Σ13(510) grain boundary in W with S at both interstitial site 3 and the tight substitutional site, in a 2-fold supercell | PET-MAD (a learned potential, grain ang: 18, relaxed ang: 13) | segregation energy per defect -2.00 eV | boundary energy 0.95 J/m² | excess volume 0.769 Å
Σ3(112) GB in W with P segregated to the large-volume substitutional site | r2SCAN (VASP, on a learned potential's structure, cutoff ev: 450, mesh ang: 32, semicore: True) | segregation energy per defect -0.9 eV